## Ag16 Ca6 N1 in Im-3m, cubic, r2SCAN structure
HSE06 + Boltzmann transport with a constant mean free path results
remark: the same calculation in r2SCAN missed its lab check; the mean Hall coefficient's sign depends on the scattering that is assumed
apparent carrier density from the size of the mean Hall coefficient at 295 K: 0.455 ×10²² cm⁻³
Hall mobility at 295 K per nm of mean free path: 5.40 cm²/(V s)

## LaPt in Cmcm, r2SCAN structure, axes a < c < b
r²SCAN with spin–orbit coupling + Boltzmann transport with a constant mean free path results
remark: the same calculation in r2SCAN missed its lab check
apparent carrier density from the size of the mean Hall coefficient at 295 K: 6.85 ×10²² cm⁻³
Hall mobility at 295 K per nm of mean free path: 0.736 cm²/(V s)

## delta-yttrium(II) hydride, r2SCAN structure
r²SCAN with spin–orbit coupling + Boltzmann transport with a constant mean free path results
remark: the same calculation in r2SCAN missed its lab check
apparent carrier density from the size of the mean Hall coefficient at 295 K: 48.6 ×10²² cm⁻³
Hall mobility at 295 K per nm of mean free path: 0.0853 cm²/(V s)

## Lu5Ni2In4 in Pbam, r2SCAN structure, axes c < a < b
LAK + Boltzmann transport with a constant mean free path results
remark: the same calculation in r2SCAN missed its lab check; so anisotropic that a polycrystal's value can lie far from the mean
apparent carrier density from the size of the mean Hall coefficient at 295 K: 1.41 ×10²² cm⁻³
Hall mobility at 295 K per nm of mean free path: 2.13 cm²/(V s)

## zirconium thallium carbide MAX phase, r2SCAN structure
PBEsol + Boltzmann transport with a constant mean free path results
remark: the same calculation in r2SCAN missed its lab check; so anisotropic that a polycrystal's value can lie far from the mean
apparent carrier density from the size of the mean Hall coefficient at 295 K: 0.665 ×10²² cm⁻³
Hall mobility at 295 K per nm of mean free path: 4.33 cm²/(V s)

## K3Au5Tl in Imma, r2SCAN structure, axes a < c < b
r²SCAN with spin–orbit coupling + Boltzmann transport with a constant mean free path results
remark: the same calculation in r2SCAN missed its lab check
apparent carrier density from the size of the mean Hall coefficient at 295 K: 0.401 ×10²² cm⁻³
Hall mobility at 295 K per nm of mean free path: 3.60 cm²/(V s)

## La3 Sn7 in Cmmm, orthorhombic, r2SCAN structure, axes a < c < b
r²SCAN with spin–orbit coupling + Boltzmann transport with a constant mean free path results
remark: the same calculation in r2SCAN missed its lab check
apparent carrier density from the size of the mean Hall coefficient at 295 K: 2.41 ×10²² cm⁻³
Hall mobility at 295 K per nm of mean free path: 0.962 cm²/(V s)

## O4 Pb1 Pt2 in P-1, triclinic, r2SCAN structure, axes a < b < c
LAK + Boltzmann transport with a constant mean free path results
remark: the same calculation in r2SCAN missed its lab check; so anisotropic that a polycrystal's value can lie far from the mean
apparent carrier density from the size of the mean Hall coefficient at 295 K: 2.39 ×10²² cm⁻³
Hall mobility at 295 K per nm of mean free path: 0.912 cm²/(V s)

## Ag1 Hf1 in P4/nmm, tetragonal, r2SCAN structure
r²SCAN + Boltzmann transport with a constant mean free path results
remark: this method missed its lab check
apparent carrier density from the size of the mean Hall coefficient at 295 K: 5.36 ×10²² cm⁻³
Hall mobility at 295 K per nm of mean free path: 0.844 cm²/(V s)

## L10 CuAu, r2SCAN structure
PBEsol + Boltzmann transport with a constant mean free path results
remark: the same calculation in r2SCAN missed its lab check; the lattice has imaginary phonons at 295 K in one or more functionals
apparent carrier density from the size of the mean Hall coefficient at 295 K: 11.3 ×10²² cm⁻³
Hall mobility at 295 K per nm of mean free path: 0.687 cm²/(V s)

## arsenopyrite-type cobalt diantimonide, r2SCAN structure, axes b < a < c
r²SCAN with spin–orbit coupling + Boltzmann transport with a constant mean free path results
remark: the same calculation in r2SCAN missed its lab check; its Fermi surface is small, so slight doping could change this greatly
apparent carrier density from the size of the mean Hall coefficient at 295 K: 0.0965 ×10²² cm⁻³
Hall mobility at 295 K per nm of mean free path: 3.99 cm²/(V s)

## Ga1 P1 Pt5 in P4/mmm, tetragonal, r2SCAN structure
r²SCAN + Boltzmann transport with a constant mean free path results
remark: this method missed its lab check; the lattice has imaginary phonons at 295 K in one or more functionals; the bands' parts of the mean Hall coefficient nearly cancel, so unequal scattering could change even its sign
apparent carrier density from the size of the mean Hall coefficient at 295 K: 1.17 ×10²² cm⁻³
Hall mobility at 295 K per nm of mean free path: 1.41 cm²/(V s)

## Sn2 Y1 Zn1 in P4/nmm, tetragonal, r2SCAN structure
LAK + Boltzmann transport with a constant mean free path results
remark: the same calculation in r2SCAN missed its lab check
apparent carrier density from the size of the mean Hall coefficient at 295 K: 2.06 ×10²² cm⁻³
Hall mobility at 295 K per nm of mean free path: 1.96 cm²/(V s)

## Cu2 Hf1 In1 in Fm-3m, cubic, r2SCAN structure
r²SCAN with spin–orbit coupling + Boltzmann transport with a constant mean free path results
remark: the same calculation in r2SCAN missed its lab check
apparent carrier density from the size of the mean Hall coefficient at 295 K: 2.43 ×10²² cm⁻³
Hall mobility at 295 K per nm of mean free path: 2.05 cm²/(V s)

## Ba1 P2 Ru2 in I4/mmm, tetragonal, r2SCAN structure
r²SCAN with spin–orbit coupling + Boltzmann transport with a constant mean free path results
remark: the same calculation in r2SCAN missed its lab check
apparent carrier density from the size of the mean Hall coefficient at 295 K: 2.88 ×10²² cm⁻³
Hall mobility at 295 K per nm of mean free path: 0.925 cm²/(V s)

## Ge2 Ru2 Y1 in I4/mmm, tetragonal, r2SCAN structure
LAK + Boltzmann transport with a constant mean free path results
remark: the same calculation in r2SCAN missed its lab check
apparent carrier density from the size of the mean Hall coefficient at 295 K: 3.45 ×10²² cm⁻³
Hall mobility at 295 K per nm of mean free path: 1.22 cm²/(V s)